Simulation summary

## RhPd2 (Immm)
r²SCAN results
largest site-resolved magnetic moment: 1.42 μ_B
magnetisation μ0M: 0.62 T
spin polarization ratio at the Fermi energy (absolute value): 59 %
energy of the lowest non-ferromagnetic order relative to the ferromagnetic state: 117 meV per magnetic atom

## Th2TcCo3 (C2/m)
r²SCAN results
largest site-resolved magnetic moment: 1.59 μ_B
magnetisation μ0M: 0.18 T
spin polarization ratio at the Fermi energy (absolute value): 17 %
energy of the lowest non-ferromagnetic order relative to the ferromagnetic state: -27 meV per magnetic atom

## CoMoF7 (P-3)
r2SCAN+U+rVV10 results
largest site-resolved magnetic moment: 2.65 μ_B
magnetisation μ0M: 0.00 T

## Cu3ZrO4 (P21/c)
r²SCAN results
largest site-resolved magnetic moment: 0.54 μ_B
magnetisation μ0M: 0.00 T
spin polarization ratio at the Fermi energy (absolute value): 0.00 %
energy of the lowest non-ferromagnetic order relative to the ferromagnetic state: -31 meV per magnetic atom

## Cu2ZnNiO5 (Pna21)
r2SCAN+U results
largest site-resolved magnetic moment: 1.64 μ_B
magnetisation μ0M: 0.00 T
energy of the lowest non-ferromagnetic order relative to the ferromagnetic state: -5 meV per magnetic atom

## LiZn2FeS4 (Pmc21)
r²SCAN results
largest site-resolved magnetic moment: 3.45 μ_B
magnetisation μ0M: 0.00 T
energy of the lowest non-ferromagnetic order relative to the ferromagnetic state: -385 meV per magnetic atom

## VMnC (Pna21)
r²SCAN results
largest site-resolved magnetic moment: 2.34 μ_B
magnetisation μ0M: 0.61 T
spin polarization ratio at the Fermi energy (absolute value): 10 %
energy of the lowest non-ferromagnetic order relative to the ferromagnetic state: 19 meV per magnetic atom

## FeCo2Pd2Pt (Cmmm)
r²SCAN results
largest site-resolved magnetic moment: 3.35 μ_B
magnetisation μ0M: 1.20 T
spin polarization ratio at the Fermi energy (absolute value): 54 %
energy of the lowest non-ferromagnetic order relative to the ferromagnetic state: 54 meV per magnetic atom

## Ba2NbMoO6 (P63/mmc)
HSE results
largest site-resolved magnetic moment: 1.29 μ_B
magnetisation μ0M: 0.00 T

## HfMn2 (R-3m)
r²SCAN results
largest site-resolved magnetic moment: 2.87 μ_B
magnetisation μ0M: 0.54 T
spin polarization ratio at the Fermi energy (absolute value): 33 %
energy of the lowest non-ferromagnetic order relative to the ferromagnetic state: -107.8 meV per magnetic atom

## K3Mg3Mn2Zn7P9 (P3m1)
r²SCAN results
largest site-resolved magnetic moment: 3.90 μ_B
magnetisation μ0M: 0.00 T
energy of the lowest non-ferromagnetic order relative to the ferromagnetic state: -216 meV per magnetic atom

## Y8MnFe4Sc2GaO24 (P21/c)
r²SCAN results
largest site-resolved magnetic moment: 3.82 μ_B
magnetisation μ0M: 0.10 T
energy of the lowest non-ferromagnetic order relative to the ferromagnetic state: -186 meV per magnetic atom